{"compound": "monoclinic F8Ni2Yb", "space_group": "C2, no. 5", "method": "r2SCAN+U", "mean Bader charge (Yb) [e]": 2.35, "mean Bader charge (Ni) [e]": 1.63, "mean Bader charge (F) [e]": -0.70}
{"compound": "orthorhombic Ba2Br2FTe", "space_group": "Ibam, no. 72", "method": "r2SCAN+rVV10", "mean Bader charge (Ba) [e]": 1.56, "mean Bader charge (Te) [e]": -0.69, "mean Bader charge (Br) [e]": -0.78, "mean Bader charge (F) [e]": -0.86}
{"compound": "rock-salt PoSr", "method": "r2SCAN+rVV10", "mean Bader charge (Sr) [e]": 1.46, "mean Bader charge (Po) [e]": -1.46}
{"compound": "NaAu3Ge", "space_group": "Pa-3", "method": "DFT-r2SCAN", "mean Bader charge (Na) [e]": 0.84, "mean Bader charge (Au) [e]": -0.42, "mean Bader charge (Ge) [e]": 0.41}
{"compound": "Y6GeTe5", "space_group": "C2/m", "method": "r2SCAN+rVV10", "mean Bader charge (Y) [e]": 1.66, "mean Bader charge (Ge) [e]": -2.36, "mean Bader charge (Te) [e]": -1.52}
{"compound": "rhombohedral B2O6SrTe", "space_group": "R-3, no. 148", "method": "DFT-r2SCAN", "mean Bader charge (Sr) [e]": 1.70, "mean Bader charge (B) [e]": 2.41, "mean Bader charge (Te) [e]": 2.49, "mean Bader charge (O) [e]": -1.50}
{"compound": "orthorhombic CoF3Rb", "space_group": "Cmcm, no. 63", "method": "r2SCAN+U", "mean Bader charge (Rb) [e]": 0.91, "mean Bader charge (Co) [e]": 1.53, "mean Bader charge (F) [e]": -0.81}
{"compound": "orthorhombic AgAu6Sn", "space_group": "Amm2, no. 38", "method": "DFT-r2SCAN", "mean Bader charge (Ag) [e]": 0.25, "mean Bader charge (Au) [e]": -0.18, "mean Bader charge (Sn) [e]": 0.81}
{"compound": "K3Sr2PuO6", "space_group": "C2/m", "method": "r2SCAN+U", "mean Bader charge (K) [e]": 0.81, "mean Bader charge (Sr) [e]": 1.56, "mean Bader charge (Pu) [e]": 2.51, "mean Bader charge (O) [e]": -1.35}
{"compound": "rhombohedral Ca2LaRh9", "space_group": "R-3m, no. 166", "method": "DFT-r2SCAN", "mean Bader charge (Ca) [e]": 1.35, "mean Bader charge (La) [e]": 1.59, "mean Bader charge (Rh) [e]": -0.48}
{"compound": "monoclinic Br6KTi2", "space_group": "C2/m, no. 12", "method": "r2SCAN+U+rVV10", "mean Bader charge (K) [e]": 0.86, "mean Bader charge (Ti) [e]": 1.67, "mean Bader charge (Br) [e]": -0.70}
{"compound": "triclinic Cl8InScSn2", "space_group": "P-1, no. 2", "method": "r2SCAN+rVV10", "mean Bader charge (Sc) [e]": 2.01, "mean Bader charge (In) [e]": 0.84, "mean Bader charge (Sn) [e]": 1.35, "mean Bader charge (Cl) [e]": -0.69}
{"compound": "cubic As3Ca3La", "space_group": "P213, no. 198", "method": "r2SCAN+rVV10", "mean Bader charge (Ca) [e]": 1.40, "mean Bader charge (La) [e]": 1.57, "mean Bader charge (As) [e]": -1.92}
{"compound": "Y4GaSe3", "space_group": "Pm-3m", "method": "DFT-r2SCAN", "mean Bader charge (Y) [e]": 1.69, "mean Bader charge (Ga) [e]": -1.94, "mean Bader charge (Se) [e]": -1.60}
{"compound": "MnSnTeO6", "space_group": "P321", "method": "r2SCAN+U", "mean Bader charge (Mn) [e]": 1.62, "mean Bader charge (Sn) [e]": 2.60, "mean Bader charge (Te) [e]": 3.44, "mean Bader charge (O) [e]": -1.28}
{"compound": "orthorhombic EuKO4V", "space_group": "Cmcm, no. 63", "method": "DFT-r2SCAN", "mean Bader charge (K) [e]": 0.84, "mean Bader charge (Eu) [e]": 1.75, "mean Bader charge (V) [e]": 2.19, "mean Bader charge (O) [e]": -1.20}
{"compound": "Ru4Al3Ge", "space_group": "Pmmm", "method": "DFT-r2SCAN", "mean Bader charge (Ru) [e]": -1.64, "mean Bader charge (Al) [e]": 2.08, "mean Bader charge (Ge) [e]": 0.31}
{"compound": "tetragonal Al3Pt4Zn", "space_group": "I4/mmm, no. 139", "method": "DFT-r2SCAN", "mean Bader charge (Pt) [e]": -1.74, "mean Bader charge (Zn) [e]": 0.56, "mean Bader charge (Al) [e]": 2.13}
{"compound": "orthorhombic F4KPr", "space_group": "Pnma, no. 62", "method": "DFT-r2SCAN", "mean Bader charge (K) [e]": 0.89, "mean Bader charge (Pr) [e]": 2.42, "mean Bader charge (F) [e]": -0.83}
{"compound": "tetragonal Hf3RuZn2", "space_group": "P4/mmm, no. 123", "method": "DFT-r2SCAN", "mean Bader charge (Hf) [e]": 1.29, "mean Bader charge (Ru) [e]": -1.74, "mean Bader charge (Zn) [e]": -1.07}
{"compound": "tetragonal Bi2RhY", "space_group": "P4/nmm, no. 129", "method": "r2SCAN+rVV10", "mean Bader charge (Y) [e]": 1.67, "mean Bader charge (Rh) [e]": -0.85, "mean Bader charge (Bi) [e]": -0.41}
{"compound": "triclinic Nd6S17Si4", "space_group": "P-1, no. 2", "method": "DFT-r2SCAN", "mean Bader charge (Nd) [e]": 2.02, "mean Bader charge (Si) [e]": 2.71, "mean Bader charge (S) [e]": -1.35}
{"compound": "triclinic C10H9Cl2NO3", "space_group": "P-1, no. 2", "method": "r2SCAN+rVV10", "mean Bader charge (C) [e]": 0.15, "mean Bader charge (H) [e]": 0.07, "mean Bader charge (O) [e]": -0.71, "mean Bader charge (N) [e]": 0.34, "mean Bader charge (Cl) [e]": -0.17}
{"compound": "tetragonal IrPdZnZr", "space_group": "I-4m2, no. 119", "method": "DFT-r2SCAN", "mean Bader charge (Zr) [e]": 1.76, "mean Bader charge (Ir) [e]": -1.33, "mean Bader charge (Pd) [e]": -0.69, "mean Bader charge (Zn) [e]": 0.26}
{"compound": "orthorhombic CsH6Li2N3", "space_group": "Cmcm, no. 63", "method": "r2SCAN+rVV10", "mean Bader charge (Cs) [e]": 0.83, "mean Bader charge (Li) [e]": 0.88, "mean Bader charge (N) [e]": -1.41, "mean Bader charge (H) [e]": 0.27}
{"compound": "orthorhombic GaNi4Sc", "space_group": "Cmmm, no. 65", "method": "DFT-r2SCAN", "mean Bader charge (Sc) [e]": 1.65, "mean Bader charge (Ni) [e]": -0.44, "mean Bader charge (Ga) [e]": 0.11}
{"compound": "monoclinic AgBa2GaN", "space_group": "P21/m, no. 11", "method": "r2SCAN+rVV10", "mean Bader charge (Ba) [e]": 1.24, "mean Bader charge (Ag) [e]": -0.96, "mean Bader charge (Ga) [e]": 0.18, "mean Bader charge (N) [e]": -1.71}
{"compound": "monoclinic Ge4Ni3Pd", "space_group": "Pm, no. 6", "method": "DFT-r2SCAN", "mean Bader charge (Ni) [e]": -0.13, "mean Bader charge (Pd) [e]": -0.43, "mean Bader charge (Ge) [e]": 0.21}
{"compound": "trigonal Ba3Fe2O9Rh", "space_group": "P-3m1, no. 164", "method": "r2SCAN+U", "mean Bader charge (Ba) [e]": 1.60, "mean Bader charge (Fe) [e]": 1.88, "mean Bader charge (Rh) [e]": 1.91, "mean Bader charge (O) [e]": -1.16}
{"compound": "orthorhombic Ag2CoSc5", "space_group": "Pbam, no. 55", "method": "DFT-r2SCAN", "mean Bader charge (Sc) [e]": 1.35, "mean Bader charge (Co) [e]": -2.57, "mean Bader charge (Ag) [e]": -2.08}
{"compound": "triclinic B7Na3O12", "space_group": "P-1, no. 2", "method": "DFT-r2SCAN", "mean Bader charge (Na) [e]": 0.90, "mean Bader charge (B) [e]": 2.43, "mean Bader charge (O) [e]": -1.64}
{"compound": "rhombohedral CuMg4Pd3", "space_group": "R-3m, no. 166", "method": "DFT-r2SCAN", "mean Bader charge (Mg) [e]": 1.58, "mean Bader charge (Pd) [e]": -1.74, "mean Bader charge (Cu) [e]": -1.08}